Within r²SCAN with independent particles and HSE06's gap, at long wavelengths, ThTiO<sub>4</sub> (I4<sub>1</sub>/a) (gap: HSE06, wavelength: 589, thickness: 500) is found to have a static refractive index in the independent-particle approximation of 2.10 and a Δn(ω→0) in the IPA of 0.067.

Mg<sub>7</sub>HfSn<sub>7</sub>GeF<sub>48</sub> (R3) (gap: HSE06, wavelength: 589, thickness: 500) was studied in r²SCAN with independent particles and HSE06's gap, at long wavelengths, where its static refractive index in the independent-particle approximation equals 1.45 and its Δn(ω→0) in the IPA equals 0.002.

Within r²SCAN+rVV10 with independent particles and HSE06's gap, at long wavelengths, Mg<sub>3</sub>VS<sub>4</sub> (P-3m1) (gap: HSE06, wavelength: 589, thickness: 500) is found to have a static refractive index in the independent-particle approximation of 2.30 and a Δn(ω→0) in the IPA of 0.018.

Within r²SCAN+U with independent particles and HSE06's gap, at long wavelengths, Cs<sub>3</sub>VMo<sub>2</sub>(SO<sub>4</sub>)<sub>6</sub> (P-3) (gap: HSE06, wavelength: 589, thickness: 500) is found to have a static refractive index in the independent-particle approximation of 1.67 and a Δn(ω→0) in the IPA of 0.001.

Within r²SCAN with independent particles and HSE06's gap, at long wavelengths, Li<sub>8</sub>Ca<sub>5</sub>MgSi<sub>4</sub>N<sub>12</sub> (P2/m) (gap: HSE06, wavelength: 589, thickness: 500) is found to have a static refractive index in the independent-particle approximation of 2.07 and a Δn(ω→0) in the IPA of 0.050.

Within r²SCAN with independent particles and HSE06's gap, at long wavelengths, NdZnAsO (P4/nmm) (gap: HSE06, wavelength: 589, thickness: 500) is found to have a static refractive index in the independent-particle approximation of 2.95 and a Δn(ω→0) in the IPA of 0.191.

Within r²SCAN+U with independent particles and HSE06's gap, at long wavelengths, Mg<sub>2</sub>Ni<sub>2</sub>Ta<sub>2</sub>O<sub>9</sub> (P-3c1) (gap: HSE06, wavelength: 589, thickness: 500) is found to have a static refractive index in the independent-particle approximation of 2.01 and a Δn(ω→0) in the IPA of 0.050.

Within r²SCAN with independent particles and r²SCANh's gap, at long wavelengths, Mg<sub>7</sub>Be<sub>8</sub>InS<sub>16</sub> (P1) (gap: own, wavelength: 589, thickness: 500) is found to have a static refractive index in the independent-particle approximation of 2.23 and a Δn(ω→0) in the IPA of 0.104.